Computed values

The (110) surface of HgGeSb2 in I-42d (6.7 Å film) was studied in MACE-MPA-0 (machine-learned potential), where its specific surface energy equals 0.27 J m⁻². tetragonal Nb3ZnMg2 in P4/mmm was studied in PET-OMat-S (machine-learned potential), where its cell volume per atom equals 18.1 Å³ per atom.